According to (RPA+rSE)@PBEsol//r2SCAN+rVV10, the reaction HBr(g) → HBr(surface, split or whole) on bare SrO-terminated tetragonal SrTiO$_{3}$(001) after adsorption of 0.8 HBr per nm² (1.21 nm² cell) (remark: not checked against measurements; rSE may overbind here) has a mean differential reaction energy over the range from zero to this coverage of -2.56 eV. At the r2SCAN+rVV10 level, the reaction O(surface) + Cl2(g) → 2 Cl(surface) + 1/2 O2(g) on initially bare Cu2O(111), after replacing 4.8 O per nm² by 2 Cl each (1.24 nm² cell) (remark: not checked against measurements; a rebuilt layer, which a real surface needn't reach) shows a mean differential reaction energy over the range from zero to this coverage of -1.77 eV. According to r2SCAN+rVV10, the reaction H2S(g) → S(surface) + H2(g) on initially bare Ru(10-10), after adsorbing 1.1 S per nm² (0.92 nm² cell) (remark: this method missed its lab check; r2SCAN+rVV10's magnetism here may be an artefact) has a mean differential reaction energy over the range from zero to this coverage of -2.95 eV. At the rev-vdW-DF2//r2SCAN+rVV10 level, the reaction Cl(g) → Cl(surface) on initially bare Co(0001), after adsorbing 19.0 Cl per nm² (0.63 nm² cell) (remark: r2SCAN+rVV10 missed its lab check; a lower structure may exist; a rebuilt layer, which a real surface needn't reach) shows a mean differential reaction energy over the range from zero to this coverage of -2.72 eV. At the r2SCAN+rVV10 level, the reaction 1/2 O2(g) → O(surface) on H-passivated Ge(100)-(2×1), one H per dimer atom, with 12.5 O per nm² adsorbed (1.28 nm² cell) (remark: this method missed its lab check on metals; a rebuilt layer, which a real surface needn't reach) shows a mean differential reaction energy over the range from zero to this coverage of -2.74 eV and an avg. reaction energy, initial coverage 6.2 nm⁻², final coverage as stated of -2.77 eV. According to RPBE//r2SCAN+rVV10, the reaction HCl(g) → HCl(surface, split or whole) on 4H-SiC(0001) with one H on each top Si atom, after adsorbing 6.1 HCl per nm² (0.98 nm² cell) (remark: r2SCAN+rVV10 missed its lab check on metals; a rebuilt layer, which a real surface needn't reach; on the hexagonally stacked one of this polytype's two terraces) has a mean differential reaction energy over the range from zero to this coverage of -0.26 eV and an avg. reaction energy, initial coverage 4.1 nm⁻², final coverage as stated of -0.34 eV. At the RPBE//r2SCAN+rVV10 level, the reaction H2S(g) → S(surface) + H2(g) on Al(100) + 3.1 S/nm² (adsorbed on the bare surface) (1.27 nm² cell) (remark: r2SCAN+rVV10 missed its lab check; a rebuilt layer, which a real surface needn't reach) shows a mean differential reaction energy over the range from zero to this coverage of -1.44 eV. According to rev-vdW-DF2//r2SCAN+rVV10, the reaction HI(g) → I(surface) + 1/2 H2(g) on rearranged form of bare C54-TiSi2(001), after adsorbing 0.6 I per nm² (1.57 nm² cell) (remark: not checked against measurements) has a mean differential reaction energy over the range from zero to this coverage of -1.93 eV. According to RPBE//r2SCAN+rVV10, the reaction O(surface) + 2 HBr(g) → 2 Br(surface) + H2O(g) on Br-substituted m-WO$_{3}$(001), initially bare, with 5.5 O per nm² removed and 2 Br added for each (1.08 nm² cell) (remark: not checked against measurements; a rebuilt layer, which a real surface needn't reach) has a mean differential reaction energy over the range from zero to this coverage of 0.37 eV and an avg. reaction energy, initial coverage 3.7 nm⁻², final coverage as stated of 0.58 eV. According to RPBE//r2SCAN+rVV10, the reaction HF(g) → HF(surface, split or whole) on AlN(0001) with F:Al(top) = 3:4 after 2.0 HF per nm² have adsorbed (1.00 nm² cell) (remark: not checked against measurements; a rebuilt layer, which a real surface needn't reach; the polar slab has an unscreened field) has a mean differential reaction energy over the range from zero to this coverage of -1.41 eV and an avg. reaction energy, initial coverage 1.0 nm⁻², final coverage as stated of -1.72 eV. According to RPBE//r2SCAN+rVV10, the reaction NH3(g) → N(surface) + 3/2 H2(g) on initially bare Ir(100), after adsorbing 13.6 N per nm² (1.18 nm² cell) (remark: r2SCAN+rVV10 missed its lab check; a rebuilt layer, which a real surface needn't reach) has a mean differential reaction energy over the range from zero to this coverage of 1.63 eV. At the r2SCAN+rVV10 level, the reaction OH(surface) + HBr(g) → Br(surface) + H2O(g) on restructured hydroxylated hexagonal La$_{2}$O$_{3}$(0001) carrying OH, following ligand exchange of 5.0 OH nm⁻² for Br (1.20 nm² cell) (remark: not checked against measurements; a rebuilt layer, which a real surface needn't reach) shows a mean differential reaction energy over the range from zero to this coverage of -1.03 eV and an avg. reaction energy, initial coverage 2.5 nm⁻², final coverage as stated of -0.73 eV.